With EV93, we obtain for the (001) surface of Mg2Si [Pnma] (4.0 Å film) a WF of 2.69 eV.

Calculations on InGa2BP4 [Pm] with r2SCAN+D3(BJ) (remark: doubtful: it includes the strain energy of another functional's geometry) yield a mixing enthalpy with respect to Pmm2 Ga3BP4 and Pmm2 In3BP4 of 26.27 meV per atom.

With PET-OMAD-S+D3(BJ) (machine-learned potential), we obtain for RbCa2Cl5 [Immm] a frequency of the lowest Γ-point optical mode (negative values denote imaginary frequencies) of 54.04 cm^-1.

Calculations on Zr2Sc16As6P9S3 [P1] (dopants far apart) with r2SCAN+SOC yield a DOS within ~0.4 eV of EF of 0.266 states/eV per atom.

Calculations on bromine replacing tellurium (Br_Te) (site 3 of 3) in Mo4S2Se3Te3 [P1] (1 out of 6) with PET-OMat-S+D3(BJ) (machine-learned potential) yield an energy of substitution of -0.05 eV.

Calculations on Ga substituting for Sn in TiSnPt2Se8 [P3m1] (1 in 4) with r2SCAN+D3(BJ) yield a DOS within ~0.4 eV of EF of 0.258 states/eV per atom.

With r²SCAN, we obtain for Cs2Pb2STe2(0 1 0) [C2/m] (d_slab = 7.9 Å) an ionization potential (IP) of 4.17 eV.

Calculations on KCaClBr2(1 1 0) [Cmcm] (d_slab = 12.1 Å) with GGA-PBEsol yield an ionization potential (IP) of 6.47 eV.

Calculations on Br substituting for Te (site 2 of 5) in WMo3Se3Te5 [P1] (1 in 10) with HSE (remark: doubtful: it includes the strain energy of another functional's geometry) yield an energy of substitution of 0.88 eV.

With HSE, we obtain for CrRu2(1 0 0) [C2/m] (d_slab = 4.6 Å) a WF of 4.27 eV.

With GGA-PBEsol, we obtain for YZr2N3(10-10) [P-3m1] (d_slab = 14.2 Å) a DOS within ~0.2 eV of EF of 0.345 states/eV per atom.

With r²SCAN, we obtain for neutral arsenic on the phosphorus site (As_P) (site 2 of 3) in ordered NbAs0.375P0.625 [Cmm2] (32-atom supercell) a DOS within ~0.4 eV of EF of 0.241 states/eV per atom.

With GGA-PBEsol, we obtain for PbGe3O8 [P2] a mean atomic volume of 10.3 Å³/atom.

With OFR2, we obtain for a neutral missing lanthanum atom (V_La) in La2ZrPd9 [P4/mmm] (24-atom simulation cell, with respect to the elemental phases) (remark: doubtful: it includes the strain energy of another functional's geometry) a ΔEf of 5.26 eV.

With GGA-PBEsol, we obtain for MnHg3Se4 [P-43m] a DOS within ~0.4 eV of EF of 0.087 states/eV per atom, an electron spin polarization in an energy window around EF of 52.60 % and a maximum site-projected spin moment of 4.137 μB.

Calculations on the (11-20) surface of SrNi2F6 [P-31m] (7.8 Å film) with r²SCAN yield an ionization potential (IP) of 6.58 eV.